Computed values

Ruddlesden–Popper Ti₃Sr₄O₁₀, F in an interstitial position (Fᵢ) by r²SCAN (remark: may include the filling of a band) => binding energy of a single interstitial F atom 1.66 eV
Sn₂AgNa₂ in I4₁/amd by r2SCAN+rVV10 => rigidity modulus 23 GPa, Young's modulus 57 GPa
Ti₇CrF₂₄ in P-1 by r2SCAN+U => rigidity modulus 25 GPa, Young's modulus 54 GPa
CrTe₁₆Se₇O₅₆ in Cm by HSE06+D3 => theoretical E_gap 3.3 eV
NiCo₇Si₁₆ in Fm-3m, (110) slab, spin polarisation off by GGA-PBEsol => E_surf 2.0 J/m^2
4H-MnBaO₃, (10-10) slab by r2SCAN+U => E_surf 1.0 J/m^2
SnZrO₃ in R-3, Bi atom occupying a Sn lattice site (Bi_Sn) by the study of a defect in HSE06 (with r2SCAN+rVV10's lattice and size correction) => HSE06 donor ionization energy 1.12 eV, acceptor transition level of the defect above the valence band maximum (HSE06) 1.86 eV, HSE06 trap depth of the deepest defect level, relative to the nearest band edge 1.12 eV
Mg₅SrGe₂ in Immm by LDA => net spin moment 0.0 μB/atom
In6MoO12 in R-3 by r²SCAN => net spin moment 0.0 μB/atom
Sn₂Th₃N₂ in C2/m, neutral N vacancy (V_N) by r2SCAN+rVV10 => total magnetic moment difference (cell with one vacancy minus perfect cell) 0.00 μB
Ba3Cu2O5 in Immm by r²SCAN => net spin moment 0.0 μB/atom
Sn₂BeMgP₄ in I-4, Ti atom occupying a Sn lattice site (Ti_Sn) by the study of a defect (r2SCAN, along one configuration coordinate) => defect luminescence FWHM at 300 K 0.18 eV
LaBN₂ in R-3c, neutral N vacancy (V_N), N-rich by r²SCAN => formation energy E_f 4.5 eV
HgTeSe₂ in C2/m by DD-r2SCANH with spin-orbit coupling => theoretical E_gap 0.8 eV
SnLi₂ in Cmcm by r²SCAN => equilibrium crystal shape (ECS) elongation 1.06, flatness of the equilibrium crystal shape 1.23, Wulff area ratio A_{hkl}/A_total for the dominant form 41 %, mean specific surface energy of the Wulff polyhedron 0.502 J/m^2, formation energy at a particle size of 5 nm -0.330 eV per atom, sphericity of the equilibrium crystal shape 0.90
RhSc₇La₈O₂₄ in P-1, (021) slab by r²SCAN => E_surf 1.3 J/m^2